- WC-type niobium nitride, Sb_{Nb}, sublattice concentration 1/18: PET-OMat-S (machine-learned potential) substitution energy E_sub 5.47 eV